| crystal | symmetry | system | theory | remark | formation enthalpy [eV/atom] | measured |
|---|---|---|---|---|---|---|
| MgZn3S2Se2 | P3m1 | - | PBEsol+D3 | - | -0.90 | - |
| SmVP4 | Pbam | - | PBE | - | -0.53 | - |
| lanthanum orthoniobate | P-4m2 | - | MACE-MPA-0+D3(BJ) (machine-learned potential) | - | -2.99 | - |
| monoclinic lanthanum orthoborate | - | - | PBE | - | -3.11 | - |
| TiWO4 | Cmmm | - | PBE | - | -2.42 | - |
| 2H-SiGe | - | - | PBE | - | 0.05 | - |
| MgNaRbF4 | P4/mmm | - | PBEsol | - | -2.89 | - |
| thorium diantimonide | P4/nmm | - | LAK | doubtful: it includes the strain energy of another functional's geometry | -0.82 | - |
| NiPdCoMn | Pmmm | - | PET-OMat-S (machine-learned potential) | - | -0.04 | - |
| Ag5Pd3 | I4/mmm | - | PET-OMat-S (machine-learned potential) | - | -0.07 | - |
| Bi2Sb2SeTe5 | - | sheet | PET-OMAD-S (machine-learned potential) | - | -0.17 | - |
| Li2BC2 | I4/mmm | - | PET-OMAD-S (machine-learned potential) | - | 0.77 | - |
| Pd3Co3Mg2C2 | P-4m2 | - | PBEsol | - | -0.08 | - |
| AgLiS2 | Pnnm | - | LDA | doubtful: it includes the strain energy of another functional's geometry | -0.61 | - |
| W3TaTi4C4 | Cm | - | r2SCAN | - | -0.50 | - |
| Bi2CoGeO6 | R3 | - | LDA | - | -1.53 | - |
| W2TaAg | Cmm2 | - | PBEsol | - | 0.20 | - |
| ZnCdO2 | P-6m2 | - | MACE-MPA-0 (machine-learned potential) | - | -1.21 | - |
| zinc-blende magnesium selenide | - | - | PET-OMAD-S+D3(BJ) (machine-learned potential) | - | -1.17 | MgSe (rocksalt, Fm-3m): formation enthalpy = -272.3 kJ/mol (298 K) |
| lead zirconate titanate 50/50 | P4mm | - | PBE | - | -2.43 | - |
| SnCuCaO4 | I4mm | - | PBE+D3(BJ) | - | -1.54 | - |
| V4AgLuO12 | P-1 | - | r2SCAN | doubtful: it includes the strain energy of another functional's geometry | -2.55 | - |
| Pb2GaVO6 | P4/mmm | - | vdW-DF-cx | doubtful: it includes the strain energy of another functional's geometry | -1.86 | - |
| SrBaO2 | Imma | P-1-type ordering | PBEsol | - | -2.65 | - |
| ZnSn2HgO4 | P4/nmm | - | rVV10 | - | -1.03 | - |
| Ni12Co4La7 | I-42m | - | PBE | - | -0.25 | - |
| Ta2NbMoP4 | Pm | - | PBEsol | doubtful: it includes the strain energy of another functional's geometry | -0.85 | - |
| Li2HOCl | Pnma | - | PBEsol | - | -1.72 | - |
| SnVS4 | P2/m | - | r2SCAN+rVV10 | doubtful: it includes the strain energy of another functional's geometry | -0.73 | - |
| AlGa2NAs2 | I-4m2 | - | PBE+D4 | - | -0.21 | - |
| GaInTe2 | P-6m2 | - | PET-OMat-S+D3(BJ) (machine-learned potential) | - | -0.29 | - |
| CaAgAs | P63/mmc | - | LDA | doubtful: it includes the strain energy of another functional's geometry | -0.79 | - |